| formula | space group | case | theory | remark | result |
|---|---|---|---|---|---|
| Al1 Bi2 Ga3 Sb2 | C2 | - | PET-OMat-S+D3(BJ) (machine-learned potential) | - | volume 30.5 Å³/atom |
| CoPdNi intermetallic | P3m1 | (11-20) surface plane, film thickness 6.5 Å | DFT (PBEsol) | - | density of states within about 0.2 eV of the Fermi level 1.181 states/eV per atom; spin polarisation near the Fermi level -66.74 %; largest spin moment on one atom 1.991 μB |
| W2Se3Te | Pmn21 | - | DFT-LDA | doubtful: it includes the strain energy of another functional's geometry | formation energy -0.44 eV/atom |
| mercury zinc selenide (HgZn3Se4) | Cm | - | DFT (PBE) | - | volume 25.3 Å³/atom |
| Al2 N1 P1 | P3m1 | neutral interstitial O atom, 36-atom supercell, -2% in-plane biaxial strain, (0001)-oriented in the ordered crystal's frame | LAK | - | computed gap between filled and empty levels 0.169 eV |
| C2 Ge1 Si3 | I-4m2 | Al on the Si site (next to 4 C), 1/15 substitution | MACE-MPA-0 (machine-learned potential) | - | substitution energy -0.09 eV |
| CaZrNb2O8 | C2 | neutral O vacancy (site 3 of 4), 24-atom cell, from the pure elements | DFT (PBEsol) | doubtful: it includes the strain energy of another functional's geometry | formation energy 5.93 eV |
| ZrTi3Si4 | Pm | Nb substituting for Ti (site 2 of 3), 1 in 12 | PET-OMAD-S (machine-learned potential) | - | substitution energy 0.26 eV |
| Sb2 Se2 Te1 | R3m | 2D slab, layer count 3 | HSE06@PBE | doubtful | ionization energy 4.36 eV |
| HfTi2VO8 | P2 | - | B3LYP | doubtful | computed widest gap near the Fermi level 2.403 eV |
| BiSb3Se2Te4 | Cm | (010) surface, 4.2 Å film | PBE+D3(BJ) | - | electron affinity 3.51 eV |
| Mn | Fm-3m | (001) surface, 10.5 Å film | DFT (PBE) | doubtful | surface energy 3.45 J/m2 |